According to HSEsol, Ti3Pt3Ge2C [I-4m2] has a calculated bandgap of 1.31 eV.
At the DFT (r2SCAN) level, tetragonal Mg$_2$LaPd$_2$ [I4/mmm] shows a DOS near E$_F$ (about ±0.2 eV) of 0.446 states/eV per atom, a directionally averaged bare plasma frequency of 4.840 eV, an intraband plasma frequency ω$_p$ (E ∥ ab) of 4.777 eV, an unscreened plasma frequency along c of 4.963 eV, a ρ × λ (directional average) of 14.28 10⁻¹⁶ Ω m² and a ρλ perpendicular to the c-axis of 14.60 10⁻¹⁶ Ω m².